DFT results

V substituting for Hf at the cation-centred (111) coherent twin boundary in HfN [Fm-3m, #225] was studied in PBEsol on r2SCAN geometries (remark: not checked against measurements; this method finds another magnetic state), where its segregation energy (on the site nearest the fault plane, negative if bound) equals 0.388 eV and its segregation energy (on the lowest site near the fault, negative if bound) equals 0.084 eV.

the reaction Co(tmeda)Cl2* → Co(CH3N(CH3)CH2CHN(CH3)CH3)Cl2* + H* on Si-terminated CoSi2(111) (tmeda: tetramethylethylenediamine) was studied in RPBE//rev-vdW-DF2 (remark: this method puts whole depositions too far uphill; a bond is so stretched that an adsorbate may be little more than its pieces), where its reaction energy (each species adsorbed separately) equals 0.11 eV.

Within PBEsol on rescaled r2SCAN geometries, a freestanding 1.14 nm (110) film of Cu [Fm-3m, #225] (thickness: 9 atomic layers, top-side adsorbate: ordered N at 5.5 atoms/nm², temperature: 300 K, transport direction: [001]) (remark: not checked against measurements) is found to have a ballistic conductance per width (Fermi level shifted by -0.2 eV) of 8.00 G₀/nm, a ballistic conductance per width (Fermi level shifted by -0.1 eV) of 8.96 G₀/nm, a ballistic conductance per width (Fermi level shifted by +0.1 eV) of 8.96 G₀/nm and a ballistic conductance per width (Fermi level shifted by +0.2 eV) of 9.35 G₀/nm.

Within r²SCAN, a Ga atom (bonded to 5 O at 1.86 to 2.05 Å) in amorphous In-Ga-Zn oxide (In:Ga:Zn = 3:2:1) (defect-free, quenched sample 4) (remark: such values missed their lab check; a learned potential made the glass) is found to have a quadrupole coupling C_Q of ⁷¹Ga of -20.4 MHz and a field-gradient asymmetry η of 0.17.